{"compound": "clean NiSi(010) (Pnma setting, b the shortest axis)", "system": "F atom (bonded to Ta, and to Ni of the surface) of intact adsorbed TaF5, coverage = 0.89/nm2", "method": "r²SCAN+rVV10", "remark": "the thin slab distorts; the surface is metastable, as it has a lower form; partly dissociated, with a bond stretched by over 18%; at best metastable, as a reacted form is lower", "bond length F-Ta [Å]": 1.93, "bond length F-Ni (to the surface) [Å]": 2.21, "height above the adsorbate-free surface's top heavy atom [Å]": 2.5}